{"formula": "rhodium vanadate (RhVO4)", "sg": "P-1, #2", "xc": "DFT (r2SCAN)", "magnetic moment [μB per atom]": 0.00}
{"formula": "Li2AlCrO4", "sg": "C2/m, #12", "xc": "PBEsol+U+V", "d share of the valence-band top by PBEsol+U+V [%]": 18, "mean U by linear response [eV]": 6.13, "mean V to the ligands by linear response [eV]": 0.84}
{"formula": "KBeAs", "sg": "P2_13, #198", "xc": "r2SCAN+rVV10", "formation energy [eV per atom]": -0.37}
{"formula": "Sr3Ru2Tc2O12", "sg": "P-4, #81", "xc": "DFT (r2SCAN)", "density [g/cm³]": 6.00, "energy above competing phases [meV/atom]": 44, "cohesive energy [eV/atom]": 5.44, "states at Fermi level [per eV per atom]": 0.12}
{"formula": "Fe2O3(OH)", "sg": "Pmc2_1, #26", "xc": "r2SCAN+rVV10", "volume [Å³ per atom]": 9.2}
{"formula": "ZnWMoO7", "sg": "P2_1, #4", "xc": "DFT (r2SCAN)", "volume [Å³ per atom]": 12.3}
{"formula": "Al2TaO5F", "sg": "C2/m", "xc": "r2SCAN+D4", "volume [Å³ per atom]": 11.8}
{"formula": "L12 TiNi3", "sg": "Pm-3m", "xc": "BEEF-vdW", "magnetic moment [μB per atom]": 0.00}
{"formula": "N2S3Cl2", "sg": "P1", "xc": "r2SCAN+D4", "magnetic moment [μB per atom]": 0.00}
{"formula": "rock salt sodium bromide", "xc": "hybrid DFT (HSE06)", "calculated band gap [eV]": 5.50, "observed": "band gap 7.5 eV (rock-salt, approximate)"}
{"formula": "BaIr2Zn3", "sg": "P6/mmm, #191", "xc": "DFT (r2SCAN)", "formation energy [eV per atom]": -0.22}
{"formula": "tungsten ditelluride (WTe2)", "sg": "Pnnm, #58", "xc": "r2SCAN+rVV10", "density [g/cm³]": 10.24, "energy above competing phases [meV/atom]": 251, "cohesive energy [eV/atom]": 4.33, "states at Fermi level [per eV per atom]": 0.31, "observed": "WTe2 (orthorhombic, Pmn21): density 9.51 g/cm³"}